Relaxed structures from a DFT study of Cu on Ga's site at the Ga core of the 30° Shockley partial in GaSb (F-43m)

They can include metastable forms and reference structures, such as a clean host or a free molecule. Learned potentials proposed many of the starting structures, and made any amorphous part.

The defect in the dipole's cell (CuGa287Sb288), relaxed in r2SCAN:
576
Lattice="23.1983 -21.2788 1.0439 21.9976 21.2788 -0.9209 0 0 17.3492" pbc="T T T"
Sb 13.516 10.18 -0.385
Ga 31.083 11.071 -0.312
Sb 18.611 6.639 -0.192
Sb 26.146 6.623 -0.152
Ga 21.122 7.512 -0.156
Ga 28.648 7.495 -0.206
Sb 21.091 10.167 -0.173
Sb 28.602 10.151 -0.221
Ga 23.598 11.046 -0.167
Ga 16.043 11.054 -0.247
Sb 16.068 13.718 -0.22
Ga 26.096 14.588 -0.164
Sb 23.729 3.085 -0.066
Ga 18.681 3.986 -0.119
Ga 26.229 3.97 -0.086
Sb 23.595 13.703 -0.133
Ga 18.591 14.597 -0.145
Sb 26.121 17.244 -0.086
Sb 18.653 17.256 -0.059
Ga 21.176 18.153 -0.031
Sb 14.022 -0.478 0.15
Sb 21.35 -0.447 0.077
Ga 23.843 0.433 0.061
Ga 16.466 0.453 0.061
Ga 14.039 -3.14 0.302
Ga 29.079 -3.092 0.274
Sb 31.69 -7.506 0.437
Sb 34.222 -3.885 0.439
Ga 11.611 -6.823 0.498
Ga 34.208 -6.567 0.538
Sb 11.63 -4.209 0.507
Sb 9.08 -7.576 0.64
Ga 6.609 -3.128 0.77
Ga 36.765 -3.037 0.924
Sb 6.649 -0.45 0.931
Ga 4.212 0.481 1.042
Sb 44.587 -0.458 1.176
Ga 42.107 0.443 1.237
Sb 4.56 3.123 1.297
Sb 36.907 -0.391 1.389
Ga 7.117 3.991 1.37
Ga 37.207 4.048 1.542
Sb 7.175 6.652 1.476
Sb 37.309 6.685 1.627
Sb 34.689 3.181 1.739
Ga 9.714 7.501 1.692
Ga 32.394 7.563 1.742
Sb 12.363 3.047 1.831
Sb 32.34 10.203 1.828
Ga 12.255 11.096 1.756
Sb 14.814 6.637 1.866
Sb 17.313 10.177 1.936
Sb 10.368 -0.67 2.004
Ga 14.871 3.978 1.952
Ga 29.974 3.963 2.01
Sb 22.383 6.626 2.023
Sb 29.913 6.627 1.951
Ga 17.334 7.518 1.961
Ga 24.886 7.503 2.014
Sb 24.849 10.157 1.998
Ga 27.35 11.035 1.952
Ga 19.83 11.053 1.992
Sb 19.841 13.712 2.027
Sb 27.335 13.688 1.985
Ga 22.352 14.596 2.046
Sb 19.954 3.094 2.073
Sb 27.478 3.086 2.09
Ga 22.459 3.973 2.088
Sb 22.4 17.254 2.132
Ga 24.907 18.152 2.11
Sb 25.138 -0.455 2.221
Sb 32.521 -0.463 2.156
Ga 20.105 0.445 2.247
Ga 27.633 0.434 2.185
Ga 22.743 -17.265 2.331
Sb 17.616 -0.446 2.29
Ga 12.737 0.44 2.263
Sb 20.235 -18.169 2.356
Sb 22.819 -14.611 2.419
Ga 25.333 -13.725 2.433
Ga 22.827 -6.643 2.439
Sb 22.772 -3.987 2.372
Ga 17.757 -3.1 2.394
Ga 25.277 -3.108 2.379
Ga 17.814 -13.718 2.475
Sb 17.838 -11.065 2.511
Sb 25.361 -11.068 2.469
Ga 20.338 -10.18 2.466
Ga 27.878 -10.189 2.518
Sb 20.324 -7.525 2.452
Sb 27.873 -7.531 2.495
Ga 15.314 -6.658 2.531
Sb 15.275 -4.003 2.48
Sb 30.353 -3.988 2.486
Ga 32.866 -3.071 2.546
Ga 30.39 -6.646 2.58
Ga 10.338 -3.26 2.613
Sb 32.939 -11.099 2.687
Ga 12.844 -10.218 2.652
Sb 12.835 -7.575 2.691
Sb 35.474 -7.504 2.743
Ga 34.798 0.729 2.674
Ga 7.828 -6.71 2.826
Sb 7.842 -4.067 2.885
Ga 38.007 -6.655 2.981
Ga 8.11 0.456 2.992
Sb 38.059 -3.993 3.066
Ga 40.604 -3.125 3.161
Sb 3.047 -0.458 3.215
Ga 0.572 0.455 3.278
Sb 40.867 -0.467 3.39
Ga 38.391 0.393 3.486
Sb 8.431 3.072 3.525
Sb 38.465 3.086 3.673
Ga 36.091 7.548 3.83
Ga 11 3.887 3.922
Sb 10.995 6.576 3.894
Ga 33.635 4.152 3.951
Sb 33.572 6.765 3.96
Ga 13.517 7.501 4.008
Sb 13.517 10.179 3.954
Ga 31.098 11.059 4.017
Sb 18.605 6.631 4.147
Ga 28.649 7.512 4.112
Sb 28.604 10.166 4.113
Ga 16.041 11.061 4.092
Sb 16.059 13.727 4.122
Sb 16.159 3.093 4.165
Sb 31.205 3.092 4.191
Ga 18.676 3.976 4.222
Ga 26.217 3.972 4.25
Sb 26.151 6.626 4.182
Ga 21.118 7.509 4.183
Sb 21.091 10.166 4.163
Ga 23.6 11.048 4.169
Sb 23.606 13.707 4.202
Ga 18.583 14.597 4.198
Ga 26.111 14.594 4.171
Sb 26.157 17.255 4.247
Ga 31.279 0.412 4.326
Sb 23.724 3.087 4.27
Sb 18.636 17.256 4.29
Ga 21.155 18.153 4.313
Sb 28.809 -0.46 4.408
Sb 21.399 -0.45 4.402
Ga 16.299 0.448 4.429
Ga 23.886 0.436 4.383
Sb 23.983 -18.16 4.493
Ga 18.967 -17.271 4.526
Ga 26.508 -17.259 4.514
Ga 21.512 -3.103 4.531
Sb 13.797 -0.473 4.544
Sb 19.058 -14.617 4.626
Sb 26.586 -14.604 4.606
Ga 21.563 -13.726 4.593
Sb 21.588 -11.069 4.632
Ga 24.096 -10.185 4.633
Sb 24.084 -7.529 4.617
Ga 26.595 -6.653 4.648
Ga 19.073 -6.645 4.623
Sb 19.02 -3.991 4.56
Sb 26.544 -3.999 4.572
Ga 14.012 -3.123 4.643
Ga 29.051 -3.104 4.616
Ga 29.112 -13.724 4.676
Sb 29.151 -11.061 4.701
Ga 16.595 -10.185 4.693
Sb 16.58 -7.534 4.685
Sb 14.112 -11.093 4.785
Ga 31.679 -10.181 4.827
Sb 31.696 -7.505 4.774
Ga 11.548 -6.648 4.844
Sb 34.246 -3.89 4.78
Ga 34.218 -6.572 4.875
Sb 11.524 -3.977 4.86
Sb 9.073 -7.571 4.978
Ga 6.669 -3.141 5.102
Ga 36.815 -3.085 5.243
Sb 6.914 -0.474 5.209
Ga 34.885 0.693 5.186
Ga 4.413 0.454 5.333
Sb 44.501 -0.456 5.544
Ga 42.019 0.446 5.621
Sb 4.586 3.113 5.621
Sb 37.178 -0.467 5.683
Ga 7.131 3.983 5.687
Sb 7.186 6.647 5.8
Ga 37.322 4.06 5.885
Sb 37.351 6.697 5.978
Ga 9.72 7.5 6.022
Sb 34.858 3.2 6.067
Ga 12.255 11.097 6.094
Sb 12.325 3.03 6.188
Sb 14.802 6.621 6.209
Ga 32.361 7.568 6.171
Sb 32.339 10.207 6.182
Ga 14.854 3.955 6.298
Ga 29.943 3.982 6.336
Sb 29.885 6.637 6.286
Ga 17.325 7.508 6.299
Ga 24.888 7.503 6.348
Sb 17.311 10.169 6.271
Sb 24.847 10.156 6.336
Ga 19.829 11.046 6.328
Ga 27.347 11.031 6.293
Sb 27.329 13.683 6.33
Sb 32.739 -0.385 6.428
Sb 19.959 3.093 6.411
Sb 27.461 3.085 6.43
Ga 22.46 3.973 6.428
Sb 22.386 6.626 6.359
Sb 19.845 13.705 6.359
Ga 22.356 14.594 6.377
Ga 24.917 18.157 6.433
Ga 20.131 0.443 6.545
Sb 22.41 17.252 6.457
Sb 17.649 -0.453 6.562
Sb 25.1 -0.46 6.588
Ga 27.579 0.431 6.567
Sb 20.209 -18.166 6.688
Ga 22.725 -17.263 6.664
Sb 22.767 -3.99 6.715
Ga 17.759 -3.106 6.718
Ga 25.269 -3.111 6.72
Sb 22.811 -14.609 6.757
Ga 17.841 -13.707 6.815
Ga 25.325 -13.717 6.772
Sb 25.361 -11.06 6.805
Ga 20.344 -10.177 6.808
Sb 20.323 -7.523 6.797
Sb 27.883 -7.519 6.831
Ga 22.824 -6.644 6.781
Sb 15.278 -4.01 6.799
Sb 30.376 -3.962 6.816
Ga 12.573 0.425 6.763
Sb 17.847 -11.057 6.853
Ga 27.88 -10.179 6.858
Ga 15.319 -6.665 6.856
Ga 30.403 -6.626 6.912
Ga 32.891 -3.019 6.862
Sb 32.941 -11.1 7.023
Ga 12.848 -10.227 6.954
Sb 12.838 -7.585 6.954
Sb 35.471 -7.505 7.087
Ga 10.308 -3.254 7.138
Ga 7.822 -6.722 7.171
Ga 38.002 -6.653 7.333
Sb 7.818 -4.081 7.26
Sb 38.044 -3.99 7.435
Ga 40.587 -3.118 7.513
Sb 3.102 -0.45 7.474
Ga 7.938 0.482 7.496
Ga 0.624 0.456 7.554
Sb 10.292 -0.662 7.751
Sb 40.769 -0.455 7.789
Ga 38.282 0.476 7.929
Sb 8.39 3.094 7.881
Sb 38.502 3.137 8.046
Sb 10.983 6.583 8.236
Ga 36.106 7.562 8.174
Ga 10.976 3.898 8.271
Ga 33.647 4.009 8.297
Sb 33.623 6.665 8.304
Ga 13.51 7.502 8.346
Sb 13.517 10.179 8.29
Ga 16.044 11.052 8.428
Ga 31.082 11.062 8.361
Sb 16.18 3.09 8.503
Sb 31.184 3.117 8.512
Sb 18.612 6.639 8.484
Sb 26.14 6.622 8.524
Ga 21.125 7.512 8.521
Ga 28.637 7.502 8.464
Sb 21.091 10.167 8.502
Sb 28.598 10.154 8.454
Ga 23.598 11.046 8.509
Sb 16.07 13.715 8.456
Sb 23.594 13.703 8.542
Ga 18.594 14.593 8.529
Ga 26.095 14.587 8.511
Ga 31.41 0.473 8.577
Sb 23.722 3.083 8.614
Ga 18.686 3.986 8.56
Ga 26.216 3.971 8.595
Sb 26.12 17.244 8.588
Sb 18.658 17.251 8.615
Ga 21.179 18.151 8.643
Sb 28.916 -0.448 8.704
Ga 23.839 0.43 8.739
Ga 16.468 0.452 8.736
Sb 23.99 -18.16 8.815
Ga 26.515 -17.262 8.835
Sb 14.022 -0.479 8.825
Sb 21.348 -0.45 8.754
Ga 19.004 -17.267 8.89
Sb 26.589 -14.606 8.933
Ga 21.57 -13.723 8.938
Sb 19.005 -3.987 8.901
Sb 26.556 -3.987 8.906
Ga 21.499 -3.102 8.87
Ga 29.068 -3.098 8.947
Sb 19.07 -14.61 8.972
Ga 29.118 -13.735 9.006
Sb 21.597 -11.065 8.971
Sb 29.152 -11.068 9.036
Ga 16.589 -10.186 9.033
Ga 24.103 -10.18 8.973
Sb 16.565 -7.533 9.027
Sb 24.094 -7.524 8.954
Ga 19.059 -6.642 8.963
Ga 26.605 -6.644 8.983
Ga 14.039 -3.142 8.977
Sb 14.093 -11.066 9.127
Sb 31.69 -7.505 9.111
Sb 34.227 -3.881 9.115
Ga 31.677 -10.182 9.163
Ga 11.612 -6.826 9.172
Ga 34.209 -6.565 9.214
Sb 11.629 -4.212 9.181
Sb 9.081 -7.582 9.314
Ga 6.607 -3.126 9.445
Ga 36.775 -3.04 9.598
Sb 6.647 -0.448 9.605
Ga 4.209 0.482 9.716
Sb 44.599 -0.46 9.85
Ga 42.124 0.441 9.912
Sb 4.553 3.124 9.968
Ga 7.112 3.991 10.042
Sb 36.935 -0.396 10.064
Sb 7.173 6.652 10.15
Ga 37.319 4.049 10.259
Sb 37.35 6.69 10.326
Ga 9.712 7.501 10.366
Ga 12.254 11.097 10.43
Sb 12.362 3.047 10.505
Sb 34.841 3.214 10.491
Sb 14.814 6.636 10.54
Ga 32.377 7.559 10.485
Sb 32.345 10.201 10.504
Ga 14.871 3.977 10.627
Sb 29.9 6.633 10.628
Ga 17.333 7.517 10.636
Sb 17.313 10.176 10.612
Ga 27.349 11.035 10.632
Sb 10.366 -0.67 10.676
Ga 29.976 3.979 10.718
Sb 22.386 6.625 10.701
Ga 24.89 7.503 10.695
Sb 24.849 10.157 10.675
Ga 19.83 11.052 10.668
Sb 19.841 13.711 10.704
Sb 27.335 13.688 10.66
Ga 22.352 14.595 10.722
Sb 32.525 -0.436 10.823
Sb 19.961 3.094 10.755
Sb 27.488 3.085 10.768
Ga 22.469 3.973 10.774
Sb 22.401 17.253 10.808
Ga 24.907 18.151 10.785
Sb 25.145 -0.454 10.898
Ga 12.736 0.44 10.937
Ga 20.108 0.445 10.924
Ga 27.641 0.432 10.865
Sb 20.256 -18.17 11.03
Ga 22.756 -17.265 11.005
Sb 22.774 -3.985 11.046
Sb 17.618 -0.446 10.966
Sb 22.824 -14.61 11.095
Ga 25.335 -13.724 11.109
Sb 25.363 -11.066 11.143
Ga 20.346 -10.175 11.142
Sb 20.328 -7.521 11.127
Ga 22.83 -6.64 11.113
Ga 17.758 -3.1 11.07
Ga 25.278 -3.106 11.054
Ga 17.84 -13.709 11.158
Sb 17.849 -11.058 11.189
Ga 27.879 -10.186 11.193
Sb 27.876 -7.528 11.169
Ga 15.315 -6.659 11.207
Sb 15.276 -4.004 11.155
Sb 30.356 -3.981 11.158
Ga 32.865 -3.052 11.213
Ga 12.852 -10.221 11.333
Ga 30.392 -6.64 11.253
Ga 10.337 -3.259 11.286
Ga 34.822 0.701 11.337
Sb 32.938 -11.098 11.361
Sb 12.836 -7.577 11.365
Sb 35.475 -7.503 11.418
Ga 7.828 -6.71 11.498
Sb 7.841 -4.066 11.558
Ga 38.008 -6.656 11.656
Sb 38.064 -3.996 11.741
Ga 8.108 0.456 11.665
Ga 40.612 -3.131 11.836
Sb 3.049 -0.459 11.892
Ga 0.575 0.454 11.956
Sb 40.891 -0.477 12.064
Ga 38.423 0.388 12.159
Sb 8.427 3.072 12.198
Sb 38.542 3.077 12.369
Ga 36.108 7.556 12.519
Ga 10.996 3.886 12.595
Sb 10.993 6.576 12.568
Sb 13.516 10.179 12.628
Ga 33.696 4.155 12.685
Sb 33.592 6.767 12.675
Ga 13.515 7.501 12.682
Ga 31.1 11.062 12.696
Sb 16.158 3.093 12.84
Sb 18.604 6.631 12.822
Ga 28.659 7.512 12.809
Sb 21.091 10.166 12.839
Sb 28.608 10.165 12.791
Ga 23.6 11.048 12.846
Ga 16.039 11.061 12.768
Sb 16.058 13.727 12.798
Ga 26.111 14.593 12.847
Sb 31.253 3.097 12.873
Ga 18.675 3.976 12.898
Ga 26.257 3.971 12.944
Sb 26.16 6.624 12.862
Ga 21.117 7.509 12.859
Sb 23.606 13.706 12.878
Ga 18.582 14.596 12.875
Sb 26.157 17.254 12.922
Ga 31.308 0.418 13.017
Sb 23.751 3.089 12.956
Sb 18.636 17.254 12.968
Ga 21.155 18.151 12.989
Sb 28.833 -0.453 13.086
Sb 21.407 -0.445 13.079
Ga 16.299 0.448 13.104
Ga 23.899 0.438 13.061
Sb 23.986 -18.161 13.172
Ga 19.016 -17.272 13.217
Ga 26.509 -17.26 13.192
Sb 19.024 -3.987 13.236
Sb 26.55 -3.993 13.245
Ga 21.517 -3.099 13.206
Sb 13.796 -0.472 13.218
Sb 19.073 -14.615 13.308
Sb 26.587 -14.604 13.283
Ga 21.572 -13.723 13.273
Sb 21.594 -11.065 13.308
Ga 24.101 -10.181 13.308
Sb 24.088 -7.525 13.292
Ga 19.077 -6.641 13.298
Ga 26.6 -6.648 13.322
Ga 14.012 -3.121 13.317
Ga 29.059 -3.099 13.292
Ga 29.112 -13.724 13.352
Sb 29.152 -11.06 13.376
Ga 16.601 -10.179 13.369
Sb 16.584 -7.528 13.361
Sb 31.696 -7.503 13.447
Sb 34.244 -3.882 13.45
Sb 14.119 -11.087 13.467
Ga 31.679 -10.178 13.502
Ga 11.548 -6.645 13.518
Ga 34.217 -6.565 13.547
Sb 11.524 -3.975 13.532
Sb 9.074 -7.569 13.649
Ga 6.668 -3.141 13.776
Ga 34.927 0.762 13.842
Ga 36.814 -3.081 13.912
Sb 6.915 -0.474 13.884
Ga 4.414 0.453 14.009
Sb 44.504 -0.459 14.223
Sb 37.181 -0.466 14.344
Ga 42.024 0.446 14.301
Sb 4.587 3.112 14.298
Ga 7.131 3.982 14.363
Ga 37.29 4.036 14.52
Sb 7.186 6.646 14.475
Sb 37.342 6.679 14.669
Ga 9.72 7.5 14.697
Sb 34.832 3.194 14.845
Ga 12.254 11.098 14.767
Sb 12.322 3.029 14.861
Sb 14.8 6.62 14.883
Ga 32.4 7.591 14.903
Sb 17.309 10.169 14.945
Sb 32.344 10.223 14.858
Ga 14.85 3.954 14.971
Sb 22.387 6.626 15.033
Sb 29.919 6.64 14.972
Ga 17.323 7.507 14.973
Ga 24.891 7.501 15.026
Sb 24.849 10.155 15.01
Ga 19.828 11.046 15.003
Ga 27.349 11.03 14.972
Sb 19.844 13.705 15.036
Sb 27.33 13.682 15.005
Sb 32.788 -0.366 15.114
Sb 19.961 3.094 15.084
Sb 27.533 3.092 15.128
Ga 22.465 3.973 15.102
Ga 30.055 3.987 15.064
Ga 22.356 14.594 15.053
Sb 22.41 17.252 15.133
Ga 24.917 18.157 15.108
Sb 17.651 -0.45 15.236
Ga 20.133 0.446 15.218
Ga 27.608 0.438 15.248
Sb 25.119 -0.45 15.265
Sb 20.23 -18.166 15.382
Ga 22.739 -17.265 15.353
Sb 22.816 -14.609 15.436
Ga 25.328 -13.716 15.45
Sb 22.774 -3.983 15.389
Ga 17.761 -3.102 15.393
Ga 25.279 -3.104 15.395
Ga 12.572 0.425 15.437
Ga 17.831 -13.71 15.487
Sb 17.848 -11.057 15.529
Sb 25.364 -11.058 15.481
Ga 20.345 -10.175 15.481
Ga 27.882 -10.178 15.533
Sb 20.327 -7.519 15.471
Sb 27.886 -7.516 15.505
Ga 15.323 -6.658 15.531
Ga 22.829 -6.639 15.455
Sb 15.28 -4.005 15.474
Sb 30.383 -3.957 15.49
Ga 32.895 -3.002 15.533
Ga 12.85 -10.211 15.632
Sb 12.841 -7.572 15.627
Ga 30.407 -6.622 15.587
Sb 32.941 -11.1 15.697
Sb 35.47 -7.503 15.758
Ga 7.822 -6.721 15.844
Ga 10.308 -3.255 15.812
Sb 7.818 -4.082 15.933
Ga 37.999 -6.649 16.008
Sb 38.039 -3.986 16.109
Ga 40.581 -3.115 16.187
Sb 3.102 -0.451 16.152
Ga 0.624 0.455 16.233
Ga 7.939 0.481 16.171
Sb 10.293 -0.663 16.425
Sb 40.754 -0.451 16.462
Ga 38.262 0.483 16.603
Sb 8.391 3.094 16.557
Sb 38.464 3.142 16.713
Ga 36.039 7.571 16.832
Ga 10.977 3.898 16.946
Cu 33.685 4.023 16.926
Sb 10.983 6.583 16.91
Sb 33.614 6.541 16.979
Ga 13.51 7.503 17.02
Sb 16.177 3.09 17.174
Ga 31.443 0.5 17.256
Sb 31.341 3.137 17.256
Sb 28.938 -0.438 17.39
Sb 23.997 -18.161 17.501
Ga 26.52 -17.263 17.517
Ga 21.503 -3.1 17.544
Ga 18.98 -17.267 17.564
Sb 19.06 -14.612 17.646
Sb 26.592 -14.607 17.61
Ga 21.565 -13.722 17.611
Sb 21.595 -11.065 17.645
Ga 24.103 -10.179 17.647
Sb 24.096 -7.521 17.629
Ga 19.062 -6.638 17.637
Sb 19.008 -3.983 17.575
Sb 26.562 -3.981 17.581
Ga 29.12 -13.735 17.682
Sb 29.153 -11.069 17.711
Ga 16.586 -10.18 17.704
Sb 16.567 -7.527 17.7
Ga 26.609 -6.641 17.657
Sb 14.091 -11.059 17.799
Ga 31.678 -10.183 17.837
